reaction Ru(C2H5)Cp(CO)2* → Ru(cyclo[CCHCHCHCH])(C2H5)(CO)2* + H* on Ru(10-15) precovered with 8.9 NH per nm², surface cell area 1.69 nm²
functional: rev-vdW-DF2
remark: this method missed its lab check on clean surfaces' barriers; it binds differently on the clean surface
energy of the transition state less that on the clean surface, both relative to the gas: 2.60 eV